Task: estimate the r2SCAN result for the Cl_{O}-F_{O} associate in monoclinic zirconium oxide (No. 14) (charge 0, on the O site with 3 Zr at 2.05 to 2.16 Å) (remark: such values missed their lab check).
Answer: initial-state O 1s core-level binding energy shift relative to the pristine crystal for an atom 2.4 Å from the defect center 0.29 eV, initial-state O 1s core-level binding energy shift relative to the pristine crystal for an atom 2.6 Å from the defect center 0.14 eV, initial-state O 1s core-level binding energy shift relative to the pristine crystal for an atom 2.8 Å from the defect center 0.10 eV, initial-state O 1s core-level binding energy shift relative to the pristine crystal for an atom 3.0 Å from the defect center 0.20 eV, initial-state O 1s core-level binding energy shift relative to the pristine crystal for an atom 3.3 Å from the defect center 0.10 eV and initial-state O 1s core-level binding energy shift relative to the pristine crystal for an atom 3.5 Å from the defect center -0.11 eV

Task: estimate the r2SCAN result for the Ag_{Zn}-F_{O} associate in wurtzite zinc(II) oxide (charge 0) (remark: such values missed their lab check).
Answer: oxygen 1s initial-state chemical shift in binding energy, referenced to the perfect lattice and averaged over the 2 atoms in the lower-valued of 2 distinct sets lying 2.8 Å from the centre of the defect -0.50 eV, initial-state ΔE_B(O 1s) w.r.t. perfect crystal (one atom at r = 2.8 Å from defect center, higher-valued of 2 site types at this r) -0.42 eV, initial-state O 1s core-level binding energy shift relative to the pristine crystal for an atom 3.1 Å from the defect center 0.20 eV, initial-state O 1s core-level binding energy shift relative to the pristine crystal for an atom 3.3 Å from the defect center 0.21 eV, initial-state chemical shift of the O 1s binding energy with respect to the defect-free host, averaged over 2 atoms located 3.8 Å from the center of the defect 0.17 eV and initial-state O 1s core-level binding energy shift relative to the pristine crystal for an atom 4.0 Å from the defect center 0.13 eV

Q: What does r2SCAN give for the Zr_{Hf}-Cu_{i} associate in baddeleyite-type hafnium dioxide (charge -1) (remark: such values missed their lab check)?
A: The initial-state O 1s core-level binding energy shift relative to the pristine crystal for an atom 1.7 Å from the defect center is 0.02 eV, the initial-state O 1s core-level binding energy shift relative to the pristine crystal for an atom 2.1 Å from the defect center is -0.20 eV, the O 1s binding energy shift from the defect-free crystal in the initial-state approximation, for one atom 2.3 Å from the defect centre (lower value of 2 site types at this distance) is -0.51 eV, the initial-state ΔE_B(O 1s) w.r.t. perfect crystal (one atom at r = 2.3 Å from defect center, higher-valued of 2 site types at this r) is -0.15 eV, the initial-state O 1s core-level binding energy shift relative to the pristine crystal for an atom 2.8 Å from the defect center is -0.29 eV and the initial-state O 1s core-level binding energy shift relative to the pristine crystal for an atom 3.0 Å from the defect center is -0.04 eV.

Task: estimate the r2SCAN result for the Ga_{Mg}-H_{i} associate in MgO (magnesia) (No. 225) (charge 0) (remark: such values missed their lab check).
Answer: initial-state chemical shift of the O 1s binding energy with respect to the defect-free host, averaged over 3 atoms located 2.2 Å from the center of the defect -0.90 eV, initial-state chemical shift of the O 1s binding energy with respect to the defect-free host, averaged over 3 atoms located 2.4 Å from the center of the defect 0.98 eV and initial-state O 1s core-level binding energy shift relative to the pristine crystal for an atom 3.1 Å from the defect center 0.07 eV

Q: What does r2SCAN give for the Ca_{Al}-Si_{Al} associate in alpha-aluminium oxide (No. 167) (charge -2) (remark: such values missed their lab check)?
A: The initial-state O 1s core-level binding energy shift relative to the pristine crystal for an atom 1.1 Å from the defect center is -0.53 eV, the initial-state O 1s core-level binding energy shift relative to the pristine crystal for an atom 1.9 Å from the defect center is 0.14 eV, the O 1s binding energy shift from the defect-free crystal in the initial-state approximation, for one atom 2.5 Å from the defect centre (lower value of 2 site types at this distance) is -1.68 eV, the initial-state ΔE_B(O 1s) w.r.t. perfect crystal (one atom at r = 2.5 Å from defect center, higher-valued of 2 site types at this r) is 0.32 eV, the O 1s binding energy shift from the defect-free crystal in the initial-state approximation, for one atom 2.6 Å from the defect centre (lower value of 2 site types at this distance) is -1.66 eV and the initial-state ΔE_B(O 1s) w.r.t. perfect crystal (one atom at r = 2.6 Å from defect center, higher-valued of 2 site types at this r) is -1.34 eV.

Task: estimate the r2SCAN result for Mg on Ga's site next to S on O's site in beta-Ga2O3 (C2/m) (charge +1, on the Ga site with 6 O at 1.94 to 2.07 Å and the O site with 3 Ga at 1.84 to 1.94 Å) (remark: such values missed their lab check).
Answer: initial-state O 1s core-level binding energy shift relative to the pristine crystal for an atom 2.2 Å from the defect center -0.22 eV, initial-state O 1s core-level binding energy shift relative to the pristine crystal for an atom 2.3 Å from the defect center 0.13 eV, initial-state O 1s core-level binding energy shift relative to the pristine crystal for an atom 2.4 Å from the defect center -0.42 eV, initial-state O 1s core-level binding energy shift relative to the pristine crystal for an atom 2.5 Å from the defect center -0.22 eV, initial-state O 1s core-level binding energy shift relative to the pristine crystal for an atom 2.9 Å from the defect center 2.47 eV and O 1s binding energy shift from the defect-free crystal in the initial-state approximation, for one atom 3.1 Å from the defect centre (lower value of 2 site types at this distance) 0.22 eV

Q: What does r2SCAN give for the W_{Hf}-V_{O} associate in HfZrO4 (HZO) (No. 7) (polar orthorhombic phase, Hf and Zr in alternate (001) planes, charge -2, on the O site with 2 Zr at 2.04 to 2.16 Å and 1 Hf at 2.13 Å) (remark: such values missed their lab check)?
A: The initial-state O 1s core-level binding energy shift relative to the pristine crystal for an atom 3.2 Å from the defect center is -0.30 eV, the initial-state O 1s core-level binding energy shift relative to the pristine crystal for an atom 3.4 Å from the defect center is -0.04 eV, the initial-state chemical shift of the O 1s binding energy with respect to the defect-free host, averaged over 2 atoms located 3.5 Å from the center of the defect is -0.26 eV, the initial-state O 1s core-level binding energy shift relative to the pristine crystal for an atom 3.6 Å from the defect center is -0.41 eV, the initial-state O 1s core-level binding energy shift relative to the pristine crystal for an atom 3.7 Å from the defect center is -0.87 eV and the initial-state O 1s core-level binding energy shift relative to the pristine crystal for an atom 3.8 Å from the defect center is -0.69 eV.

Task: estimate the r2SCAN result for vanadium (V, which isn't a vacancy) on Hf's site in HfSiO4 (I41/amd) (charge +1) (remark: such values missed their lab check).
Answer: initial-state chemical shift of the O 1s binding energy with respect to the defect-free host, averaged over 4 atoms located 2.0 Å from the center of the defect 1.02 eV and initial-state chemical shift of the O 1s binding energy with respect to the defect-free host, averaged over 4 atoms located 2.2 Å from the center of the defect 0.74 eV